[transition-state theory on rev-vdW-DF2//r2SCAN+rVV10] monoclinic HfO2(001) after amination to coverages of 3.8 nm⁻² bridging NH2 and 3.8 nm⁻² bridging OH, reaction MoOCl4 → MoOCl3* + Cl*, 1.06 nm² periodic slab, gas held at 10 Pa (remark: this method missed its lab check on sticking probabilities; the saddle may be that of another motion; the slab has a lower form): log10 of the forward rate constant from the adsorbed state (s⁻¹) at 250 °C = 11.6